With transition-state theory on r²SCAN+rVV10, we obtain for the reaction [C6H15O3Si]* + Hf(MeCp)2Me(OMe) → Me* + [C6H15O3Si]Hf(MeCp)2(OMe)* (Hf(MeCp)2Me(OMe) = methoxo(methyl)bis(methylcyclopentadienyl)hafnium) at a full inhibitor layer of trimethoxy(propyl)silane (bound by Si(nPr)(OMe)3 → SiC6H15O3* + ½ H2; 1.9 per nm²) on Ru(0001) (clean surface) (1.57 nm² cell, gas at 10 Pa) (remark: not checked against measurements; the product can fall back, so it assumes a further step that takes 1 s; with estimated vibrations) a log10 of the net rate per site in s⁻¹, ignoring competing reactions (150 °C) of -19.5, a log10 of the net rate per site in s⁻¹, ignoring competing reactions (250 °C) of -17.3 and a log10 of the net rate per site in s⁻¹, ignoring competing reactions (350 °C) of -17.3.

Calculations on B3-type GaN with Lu at 16.7% cation-site occupancy (stress-free, one quasi-random Ga40Lu8N48 cell) with PBEsol (remark: not checked against measurements) yield a lattice constant a of 4.595 Å.